Q: What does PBE0-D3(BJ)/SMD//B3LYP-D4 give for the aqueous cleavage of the Si-H bond of Si(SiH3)(PH2)(OH)-H (a cluster model of silicon with phosphorus) by HF2⁻ (3 further explicit waters, etchant at 1 mol/L, associative path) (remark: this method missed its lab check)?
A: The Gibbs energy change ΔG for forming the prereaction complex from the separated reactants at 25 °C is 20.0 kJ/mol, the Gibbs free energy of the first transition state (Si-F bond formation) relative to the separated reactants at 25 °C is 56.3 kJ/mol, the ΔG(INT) vs. separated reactants (adduct, 25 °C) is 40.9 kJ/mol, the Gibbs energy change from the separated reactants to transition state 2 (Si–H bond scission accompanied by hydrogen transfer) at 25 °C is 53.8 kJ/mol and the ΔG<sub>PC</sub> relative to isolated reactants (T = 25 °C) is -62.6 kJ/mol.

Q: What does r2SCAN give for an O atom (bonded to 3 Ga; 3.99 Å from the defect) at interstitial H (charge -1; as H on metal; nearest metals Ga at 1.6 Å, Ga at 2.2 Å, Ga at 3.0 Å, Zn at 3.1 Å and Zn at 3.3 Å) in amorphous Ga-Zn oxide (Ga:Zn = 1:1) (remark: not checked against measurements; a learned potential made the glass; usually not the lowest form at this charge; without the cell's charged background, about 0.2 eV higher per unit of positive charge; with the core hole its sign may differ)?
A: The ΔE<sub>B</sub>(O 1s, initial state) with respect to the pristine-film O average is 0.13 eV and the defect-induced initial-state shift in the O 1s binding energy of the same atom is -0.12 eV.

Task: estimate the B2GP-PLYP-D3(BJ)//ωB97X-D3(BJ) result for the gas-phase dissociative ionization e⁻ + Si(NMe2)2(OH) → Si(NMe2)2 + OH⁺ + 2 e⁻ (remark: not checked against measurements).
Answer: 0 K thermochemical threshold energy 16.39 eV

Q: What does rev-vdW-DF2 give for the band of the symmetric C-H stretch of CH3 bonded to N (2 modes per cell) at the reacting site after the step O-H* + SiMe2(NMe2)2 → O-SiMe2(NMe2)* + HNMe2 on OH-terminated α-cristobalite SiO<sub>2</sub>(101) with 4.9 single Si-OH groups per nm² (lateral cell size 1.6 nm²) (remark: not checked against measurements; the product may have lower forms)?
A: The IR intensity per cell from the dynamic dipole normal to the surface is 35 km/mol.

Task: estimate the r2SCAN-D4//rev-vdW-DF2 result for solid C12H28GeO4 (SMILES CC(C)[O][Ge]([O]C(C)C)([O]C(C)C)[O]C(C)C) (molecular crystal in the I41/a structure, primitive cell of 2 formula units) (remark: the same calculation in rev-vdW-DF2 missed its lab check on differences between like compounds).
Answer: static-lattice sublimation energy 93.7 kJ/mol, latent heat of sublimation at 298 K 89.6 kJ/mol and DFT-D4 dispersion term in the electronic sublimation energy 63.5 kJ/mol

Task: estimate the r2SCAN+rVV10//rev-vdW-DF2 result for Al/Ir-terminated IrAl(110) with adsorbed CHC (remark: the same calculation in rev-vdW-DF2 missed its lab check).
Answer: formation energy w.r.t. CH<sub>4</sub>(g) + H<sub>2</sub>(g) 3.02 eV

Q: What does PBEsol (partly with r2SCAN force constants) + T-matrix and Boltzmann transport give for oxygen vacancies in rutile SnO<sub>2</sub> (uncharged defects at 1E20/cm3, 300 K, relaxation-time approx.) (remark: the same calculation in r2SCAN missed its lab check; a lower structure may have been missed; this charge state may not be the stable one)?
A: The upper cutoff frequency for 50% of the cumulative phonon thermal conductivity is 3.4 THz and the MFP at the 50% point of the phonon thermal conductivity accumulation function is 25 nm.

Q: What does PBE0-D3(BJ) on r2SCAN+rVV10 geometries give for one triplet O2 molecule in amorphous SiN:H network in which H makes up 20% of the atoms (Si<sub>44</sub>N<sub>62</sub>H<sub>26</sub> cell) (remark: not checked against measurements; the glass is a bond-switching model; the search can miss sites where the gas takes an electron or reacts; for the intact gas, which may also react with the glass; may be too low, as a cell with no path isn't counted; in some cells the gas is partly an ion, which semilocal DFT favours, or some of the gas's spin passes to the glass)?
A: The 4-cell median of the bottleneck energy on the easiest permeation path through the glass, relative to the permeant in vacuum is 2.07 eV and the 4-cell median of the bottleneck energy on the easiest diffusion path through the glass, relative to the most stable site is 1.90 eV.

Task: estimate the r2SCAN result for interstitial H in amorphous In-Ga-Zn oxide (In:Ga:Zn = 1:1:2) (162-atom sample no. 6) (remark: a learned potential made the glass; the activation energy is too high, to judge by measurements).
Answer: percolation threshold energy for long-range hopping above the most stable site, charge state +1 1.33 eV

Task: estimate the r2SCAN with semicore states result for a Ga atom (bonded to 5 O at 1.86 to 2.01 Å) in reduced-density amorphous InGaZnO<sub>4</sub> (ρ = 4.75 g cm⁻³) (defect-free, melt-quenched sample 4) (remark: such values missed their lab check; a learned potential made the glass; the sign means little, as η is near 1).
Answer: C_Q(⁷¹Ga) -8.7 MHz

Q: What does LDA give for wurtzite-structure ZnO containing 25 at.% lithium and 25 at.% indium relative to total cations (zero stress, one Zn<sub>24</sub>Li<sub>12</sub>In<sub>12</sub>O<sub>48</sub> special quasirandom structure (SQS)) (remark: the same calculation in HSE06 missed its lab check)?
A: The theoretical E<sub>gap</sub> (counting any defect levels) is 0.56 eV.

Task: estimate the r2SCAN+rVV10 result for the reaction Ru(C6H6)(chd) → C12H13Ru* + H* (by C-H scission, and then H2O leaves to the gas, taking the surface's OH with it; Ru(C6H6)(chd) = (benzene)(1,3-cyclohexadiene)ruthenium) on Cu<sub>2</sub>O(100) slab with 5.6 bridge-bonded OH per nm² (native Cu oxide model) (lateral cell area: 1.43 nm²) (remark: not checked against measurements).
Answer: reaction energy to the adsorbed products relative to the separated reactants (annealed surface) -0.97 eV, E(separated products) − E(separated reactants), with the surface annealed -0.25 eV and energy cost of desorbing the volatile by-product 0.72 eV

Task: estimate the PBEsol result for randomly placed Si atoms on Ni sites in Ni2Si (space group Pnma) (12.0 per 100 lattice sites, or 18% of the Ni sites) (remark: many defects may have changed form on relaxing; a cell changed shape, which a film might not allow).
Answer: typical spacing from one silicon atom to the closest other silicon atom 2.51 Å, typical distance d(Si–Ni) to the closest Ni atom 2.30 Å and typical spacing from one nickel atom to the closest other nickel atom 2.50 Å

Q: What does HSE06-D3//r2SCAN+rVV10 give for SiCl<sub>4</sub> on GaN(0001) with the top Ga atoms 75% OH- and 25% H<sub>2</sub>O-covered (associative (non-dissociative) adsorption at 0.95 nm⁻²) (remark: not checked against measurements; partly dissociated, with a bond stretched by over 18%; the slab has an unscreened polarization field; the surface is metastable, as it has a lower form; at best metastable, as a reacted form is lower in r2SCAN+rVV10; a bond of the surface opens)?
A: The E<sub>slab</sub>+ads − E<sub>slab</sub> − E<sub>ads</sub>,free is -0.93 eV.

Task: estimate the ωB97X-D3(BJ) result for gaseous BH3(NH3)⁺ (doublet, cation of: amminetrihydridoboron).
Answer: vibrational zero-point energy 1.841 eV, lowest harmonic vibrational frequency 164 1/cm and maximum harmonic vibrational wavenumber 3516 1/cm

Q: What does PBEsol on HSE06 geometries give for a missing germanium atom (v<sub>Ge</sub>) in zinc-blende Si<sub>0.5</sub>Ge<sub>0.5</sub> (an ordered alloy, charge -2, spin 1, about D2d symmetry, nucleus: Ge with 4 Si at 2.40 to 2.43 Å, 2.43 Å from the atom with the most spin, mean of 8 alike) (remark: a lower, rearranged state exists; the state is in doubt; the isotropic part lacks core polarization)?
A: The ⁷³Ge isotropic HF parameter a is -2.11 MHz and the ⁷³Ge anisotropic hf coupling A<sub>aniso</sub> (A∥ = A<sub>iso</sub> + 2A_aniso) is -0.54 MHz.

Q: What does r2SCAN give for an O atom (bonded to 2 In, 1 Ga and 1 Zn; 2.89 Å from the defect) at interstitial H (charge -1; as H on metal; nearest metals Ga at 1.8 Å, In at 2.0 Å, Zn at 2.5 Å, In at 3.1 Å and Ga at 3.2 Å) in amorphous multicomponent oxide with In, Ga and Zn cations in a mole ratio of 2:1:1 (remark: not checked against measurements; a learned potential made the glass; usually not the lowest form at this charge; without the cell's charged background, about 0.2 eV higher per unit of positive charge; with the core hole its sign may differ)?
A: The ΔE<sub>B</sub>(O 1s, initial state) with respect to the pristine-film O average is -0.13 eV and the defect-induced initial-state shift in the O 1s binding energy of the same atom is -0.02 eV.

Task: estimate the r2SCAN + T-matrix and Boltzmann transport result for Ge on Si's site in 3C-SiC (space group F-43m) (neutral, 1e20 defects/cm³) (remark: this method missed its lab check).
Answer: average defect scattering rate of 2 THz phonons from mass contrast alone 0.19 ns⁻¹, average defect scattering rate of 3 THz phonons from mass contrast alone 1.2 ns⁻¹, average defect scattering rate of 4 THz phonons from mass contrast alone 5.6 ns⁻¹, average defect scattering rate of 6 THz phonons from mass contrast alone 100 ns⁻¹, average defect scattering rate of 8 THz phonons from mass contrast alone 120 ns⁻¹ and average defect scattering rate of 12 THz phonons from mass contrast alone 50 ns⁻¹

Task: estimate the PBEsol result for substitutional Ru on Si sites at the (112)[1-10] symmetric tilt grain boundary of C11b-MoSi<sub>2</sub> (A = 0.82 nm² per solute) (remark: not checked against measurements; the solute relaxes over 1 Å off that site).
Answer: lowest segregation energy, referenced to a substitutional site in bulk MoSi<sub>2</sub> (negative values favour segregation) -2.56 eV

Q: What does PBEsol + transition-state theory with r2SCAN vibrations give for interstitial yttrium (Y<sub>i</sub>) in Si1 Y1 (space group #63) (remark: the same calculation in r2SCAN missed its lab check on diffusion in compounds)?
A: The log10(D<sub>defect</sub>,b / cm² s⁻¹) at 300 °C is -14.3.

Task: estimate the ωB97M-V//ωB97X-D3(BJ) result for the gas-phase oxidative addition of HI to Rh(acac) to give RhH(acac)I (acac: acetylacetonate) (remark: this method missed its lab check on transition metals' reaction enthalpies; a ground state's spin is unsure).
Answer: H(products) − H(reactants) at 298 K -174.1 kJ/mol, Δ<sub>r</sub>G(100 °C, 1 bar) -115.2 kJ/mol, Δ<sub>r</sub>G(200 °C, 1 bar) -98.8 kJ/mol, Δ<sub>r</sub>G(300 °C, 1 bar) -82.5 kJ/mol and Δ<sub>r</sub>G(400 °C, 1 bar) -66.1 kJ/mol

Task: estimate the LAK on r2SCAN geometries result for a Ga atom (bonded to 5 O; 3.73 Å from the defect) at an O vacancy (charge +2; the missing O was bonded to 2 In and 2 Zn; nearest metals In at 2.2 Å, Zn at 2.3 Å, Zn at 2.4 Å, In at 2.5 Å and In at 3.4 Å) in amorphous multicomponent oxide with In, Ga and Zn cations in a mole ratio of 4:2:3 (remark: such values missed their lab check; a learned potential made the glass).
Answer: C_Q(⁷¹Ga) -12.7 MHz

Q: What does optB88-vdW//r2SCAN+rVV10 give for the reaction HfCp(NMe2)3 → Hf(C5H5)(NMe2)2* + NMe2* (HfCp(NMe2)3 = (cyclopentadienyl)tris(dimethylamido)hafnium) on Ru(0001) surface with a full monolayer of hydrogen adsorbed at fcc sites (lateral cell area: 1.01 nm²) (remark: not checked against measurements)?
A: The reaction energy before product desorption, relative to the separated reactants is -0.03 eV.

Task: estimate the scalar-relativistic r2SCAN result for an isolated system of one neutral hafnium atom and one neutral lead atom (most stable electronic state found within the spin-unrestricted approach).
Answer: ⟨S²⟩(R = 1 Å) 2.01, ⟨S²⟩(R = 1.1 Å) 2.01, ⟨S²⟩(R = 1.2 Å) 6.01, ⟨S²⟩(R = 1.3 Å) 2.01, ⟨S²⟩(R = 1.4 Å) 2.01 and ⟨S²⟩(R = 1.5 Å) 2.02